Computed values

Formula & Space group & Case & Functional & Remark & Result \\
\hline
β-Ga2O3 & C2/m & Sn on Ga's site next to interstitial O, charge 0, spin 1/2, on the Ga site with 6 O at a mean 2.00 Å, about C1 symmetry, nucleus: Sn with 7 O at 2.04 to 2.20 Å, part of the defect, 2.2 Å from the atom with the most spin & DD-PBE0 on HSE06 geometries & this charge is never the stable one & local spin population from Voronoi analysis -0.010 electrons \\
F-containing symmetric tilt CSL boundary Σ13 (431)[1̄11] in fcc-Cu & - & sitting substitutionally on Cu positions, solute excess counted as 1.02 solute atoms per nm² & LAK + Landauer transport & the same calculation in r2SCAN missed its lab check on pure metals' clean boundaries; may not be converged & change in specific resistance relative to the clean grain boundary 0.091 fΩ m²; resistance-area product 0.238 fΩ m²; R̄ 21.5 %; G/A (Landauer) 0.9062 ×10¹⁵ S/m² \\
Au(111) surface carrying 4.6 adsorbed chlorine atoms per nm², with no termination before adsorption & - & removal of one surface atom as AuCl3(g), A = 0.87 nm² per surface cell & r²SCAN+rVV10 & not checked against measurements; an upper bound & ΔE_rem (minimum over sites found, any ligands supplied by the surface) 4.81 eV \\
gallium zinc oxide (amorphous, 1 Ga per 1 Zn) & - & O atom (bonded to 1 Ga and 2 Zn; 3.92 Å from the defect) at interstitial H (charge -1; as a hydroxyl; nearest metals Zn at 2.4 Å, Ga at 2.5 Å, Ga at 2.6 Å, Zn at 2.6 Å and Ga at 2.9 Å) & r²SCAN & such values missed their lab check; a learned potential made the glass; metals trap two of the electrons & nuclear quadrupole coupling constant C_Q of ¹⁷O 5.14 MHz; quadrupole asymmetry parameter η 0.52 \\
one F atom replacing one O atom in amorphous In-Ga-Zn oxide (In:Ga:Zn atomic ratio 1:3:6) & - & EF = EC, relative to ½F₂ and ½O₂, O site with neighbors Zn (1.92 Å), Zn (1.97 Å), Ga (2.03 Å) and In (2.23 Å) in the pristine host & r²SCAN & a learned potential made the glass; not checked against measurements; one site in one model; a lower form of another sort isn't counted & formation energy of the defect in the +1 charge state -0.74 eV \\
Al(CH₃)₃* dissociation to Al(CH₃)₂* + CH₃* on Sc-precovered Al₃Sc(111) (Al/Sc termination, 10.3 Sc adatoms nm⁻²) & - & lateral cell area: 1.16 nm² & rev-vdW-DF2 & this method missed its lab check on clean surfaces' barriers; the barrier may be too high, as the path starts above the reactants' lowest state & reverse barrier height, Eb,rev, from products at infinite separation on the surface 0.66 eV \\
wurtzite AlN & P63mc & Hf on Al's site next to Zn on Al's site, charge -1, spin 1/2, about Cs symmetry, nucleus: N with 3 Al at 1.87 to 1.89 Å and 1 Hf at 2.13 Å, 2.13 Å from the atom with the most spin & HSE & - & ¹⁴N nuclear quadrupole coupling constant 0.59 MHz; η 0.60; local spin population from Voronoi analysis 0.052 electrons; site-projected net spin of s character (PAW sphere) 0.002 electrons; net p-electron spin within the atom's projector augmented-wave sphere 0.009 electrons \\
gaseous ZnEt(OtBu) & - & name: (tert-butoxo)(ethyl)zinc & G0W0@ωB97X-D3(BJ)//ωB97X-D3(BJ) & not checked against measurements & IE of occupied level 8, numbered from the top with degenerate levels merged 13.0 eV; IE of occupied level 9, numbered from the top with degenerate levels merged 13.9 eV; IE of occupied level 10, numbered from the top with degenerate levels merged 13.9 eV; IE of occupied level 11, numbered from the top with degenerate levels merged 14.5 eV; IE of occupied level 12, numbered from the top with degenerate levels merged 15.2 eV; IE of occupied level 13, numbered from the top with degenerate levels merged 15.2 eV \\
substoichiometric polar Pca2_1 ZrO₂ with uncompensated oxygen vacancies occupying 1.56% of the O sublattice & - & Zr₃₂O₆₃ cell, energetically most favorable orientation of this phase when held to the polar phase's (111) plane at -2% equibiaxial strain & r²SCAN & not checked against measurements & smallest pseudocubic lattice constant 5.042 Å; intermediate pseudocubic lattice parameter 5.054 Å; longest pseudocubic lattice constant 5.234 Å \\
gallium zinc oxide (amorphous, 1 Ga per 2 Zn) & - & O atom (bonded to 1 Ga and 3 Zn; 3.89 Å from the defect) at an O vacancy (charge 0; the missing O was bonded to 1 Ga and 3 Zn; nearest metals Ga at 1.4 Å, Zn at 2.0 Å, Zn at 2.4 Å, Zn at 2.5 Å and Ga at 3.4 Å) & r²SCAN & such values missed their lab check; a learned potential made the glass; includes a lasting rearrangement of the glass & nuclear quadrupole coupling constant C_Q of ¹⁷O -2.16 MHz; quadrupole asymmetry parameter η 0.22 \\
scission of the Si-N bond of Si(OH)₃-NHSiH₃ (a Si3N4 model cluster) by HF₂⁻ in aqueous solution & - & no extra explicit H2O, [etchant] = 1 M, associative mechanism & r²SCAN-D4/SMD//B3LYP-D4 & this method missed its lab check; with so few waters the separated reactants lie too high, so the etchant seems too reactive & Gibbs free energy of the reactant complex relative to the separated reactants at 25 °C -12.3 kJ/mol; Gibbs energy of activation Δ‡G for TS1 measured from the isolated reactants (formation of the Si-F bond, 25 °C) 23.0 kJ/mol; Gibbs free energy of the first intermediate (adduct) relative to the separated reactants at 25 °C 6.2 kJ/mol; Gibbs free energy of the second transition state (H transfer) relative to the separated reactants at 25 °C 28.9 kJ/mol; G_rel of intermediate 2 (adduct, 25 °C, reference: reactants at infinite separation) 0.0 kJ/mol; ΔG(TS3, Si–N cleavage) vs. separated reactants at 25 °C 1.2 kJ/mol \\
gaseous Al(C5Me5)2H & - & from the crystal with space group Pbca, 8 formula units per primitive cell & rev-vdW-DF2 & - & μ 1.46 D; mean r(Al–C) 2.272 Å \\
an O vacancy in amorphous In-Mg oxide (In:Mg = 5:1) & - & mean over sites & DD-PBE0 + transition-state theory with r²SCAN prefactors & a learned potential made the glass; not checked against measurements & log10(k/s⁻¹) for the lowest-barrier vacancy jump at 100 °C, q = +2 4.7; log10(k/s⁻¹) for the lowest-barrier vacancy jump at 250 °C, q = +2 7.1; log10(k/s⁻¹) for the lowest-barrier vacancy jump at 400 °C, q = +2 8.4 \\
zinc-blende GeSi & No. 216 & defect pair of a Sn atom occupying a Ge lattice site and interstitial H (Sn_{Ge}–Hᵢ), an ordered alloy, charge 0, spin 1/2, about C3v symmetry, nucleus: Si with 1 H at 1.56 Å, 3 Ge at 2.39 Å and 1 Sn at 2.85 Å, 2.85 Å from the atom with the most spin & r²SCAN on HSE06 geometries & this charge is never the stable one; sensitive to the k-mesh & local spin population from Voronoi analysis 0.045 electrons \\
the gas-phase dissociation Cu(acac)(py)⁺ → Cu(py) + acac⁺ (rearranged) & - & acac: acetylacetonato, py: pyridine & ωB97M-V//ωB97X-D3(BJ) & not checked against measurements; the double hybrid and the other functionals disagree & D(0 K) 6.10 eV \\
β-silicon nitride & No. 176 & Fe atom occupying a Si lattice site (Fe_{Si}), energetically preferred configuration in each charge state & r²SCAN & the supercell may bias an open shell's anisotropy; not checked against measurements & lowest principal value of the elastic dipole tensor for q = -1, EF = E_VBM (positive = expansive) 9.2 eV; elastic dipole P_mid (intermediate eigenvalue, positive for outward expansion of the crystal), charge -1, EF = VBM 13.3 eV; highest principal component of the elastic dipole tensor, P_max (charge state -1, Fermi level at the valence band maximum, positive for expansion of the host) 14.5 eV \\